Q: What does HSE06 give for charge-compensated wurtzite AlN with 2.08% of the cation sites and 2.08% of the N sites vacant (stress-free, Al47N47 cell, single domain)?
A: The d33 piezoelectric coefficient is 6.1 pm/V, the d31 piezoelectric coefficient is -2.4 pm/V, the d15 piezoelectric coefficient is -2.7 pm/V and the d33,f with in-plane substrate clamping, along c is 4.59 pm/V.

Q: What does PBEsol give for polar orthorhombic HfO₂ (space group Pca2_1) with 3.12% of the cations replaced by Nb and 1.56% of the anions replaced by N (stress-free, one quasi-random Hf31NbO63N cell, single domain, axis 1 the long one and 3 along the polarization as counted from fluorite) (remark: not checked against measurements)?
A: The d33 piezoelectric coefficient is -1.8 pm/V, the d31 piezoelectric coefficient is -3.0 pm/V, the d32 piezoelectric coefficient is -2.0 pm/V, the d15 piezoelectric coefficient is -2.9 pm/V, the d24 piezoelectric coefficient is 8.0 pm/V and the d33,f with in-plane substrate clamping, along c is -3.34 pm/V.

Task: estimate the LDA result for the polar Pca2₁ phase of HfO₂ with 3.12 cat.% Al and 3.12 cat.% Ta (stress-free, one quasi-random Hf30AlTaO64 cell, single domain, axis 1 the long one and 3 along the polarization as counted from fluorite) (remark: not checked against measurements).
Answer: d33 piezoelectric coefficient -2.5 pm/V, d31 piezoelectric coefficient -2.3 pm/V, d32 piezoelectric coefficient -1.8 pm/V, d15 piezoelectric coefficient -2.4 pm/V, d24 piezoelectric coefficient 7.7 pm/V and d33,f with in-plane substrate clamping, along c -3.81 pm/V

Q: What does LDA give for polar orthorhombic (Pca21) ZrO₂ with Sn on 18.8% of the cation sites (stress-free, one quasi-random Zr26Sn6O64 cell, single domain, axis 1 the long one and 3 along the polarization as counted from fluorite) (remark: not checked against measurements; uncertain, as one strain is very soft)?
A: The d33 piezoelectric coefficient is -5.5 pm/V, the d31 piezoelectric coefficient is -7.9 pm/V, the d32 piezoelectric coefficient is -1.8 pm/V, the d15 piezoelectric coefficient is -5.6 pm/V and the d24 piezoelectric coefficient is 5.2 pm/V.

Q: What does HSE06 give for polar orthorhombic (Pca21) Hf₀.₅Zr₀.₅O₂ with Zn on 3.12% of the cation sites and compensating vacancies on 1.56% of the O sites (stress-free, one quasi-random Zr16Hf15ZnO63 cell, single domain, axis 1 the long one and 3 along the polarization as counted from fluorite) (remark: not checked against measurements)?
A: The d33 piezoelectric coefficient is -1.2 pm/V, the d31 piezoelectric coefficient is -4.2 pm/V, the d32 piezoelectric coefficient is -2.2 pm/V, the d15 piezoelectric coefficient is -3.6 pm/V, the d24 piezoelectric coefficient is 6.5 pm/V and the d33,f with in-plane substrate clamping, along c is -3.01 pm/V.

Task: estimate the r2SCAN+rVV10 result for polar orthorhombic (Pca21) HfO2 with Zr on 25% of the cation sites, with the dopants filling adjacent cation planes in turn, normal to the polar phase's a axis (stress-free, Hf24Zr8O64 cell, single domain, axis 1 the long one and 3 along the polarization as counted from fluorite) (remark: not checked against measurements).
Answer: d33 piezoelectric coefficient -2.2 pm/V, d31 piezoelectric coefficient -2.4 pm/V, d32 piezoelectric coefficient -2.1 pm/V, d15 piezoelectric coefficient -2.4 pm/V, d24 piezoelectric coefficient 6.8 pm/V and d33,f with in-plane substrate clamping, along c -3.67 pm/V

Task: estimate the r2SCAN result for wurtzite AlN co-doped with Mg (12.5% of cation sites) and Hf (12.5% of cation sites) (stress-free, one quasi-random Al36Mg6Hf6N48 cell, single domain) (remark: the same calculation in r2SCAN+rVV10 missed its lab check).
Answer: d33 piezoelectric coefficient 14.4 pm/V, d31 piezoelectric coefficient -5.1 pm/V, d15 piezoelectric coefficient -2.3 pm/V and d33,f with in-plane substrate clamping, along c 9.45 pm/V

Q: What does LDA give for polar orthorhombic (Pca21) HfO2 with Ba on 3.12% of the cation sites and compensating vacancies on 1.56% of the O sites (stress-free, one quasi-random Hf31BaO63 cell, single domain, axis 1 the long one and 3 along the polarization as counted from fluorite) (remark: not checked against measurements)?
A: The d33 piezoelectric coefficient is -2.7 pm/V, the d31 piezoelectric coefficient is -1.3 pm/V, the d32 piezoelectric coefficient is -2.7 pm/V, the d15 piezoelectric coefficient is -1.8 pm/V, the d24 piezoelectric coefficient is 6.7 pm/V and the d33,f with in-plane substrate clamping, along c is -4.02 pm/V.